Computed values

| Formula | System | Functional | Remark | (0/-) defect level above the top of the valence band [eV] |
|---|---|---|---|---|
| monoclinic O2Zr | defect pair of Sr on the Zr site and Al on the Zr site | PBE0 | the host may rearrange around Al_Zr–Sr_Zr(0); the host may rearrange around Al_Zr–Sr_Zr(-1) | 1.00 |